Ag3W5 in Immm, no. 71, (010) slab, 11.3 Å thick film by r²SCAN => γ_surf 2.2 J/m^2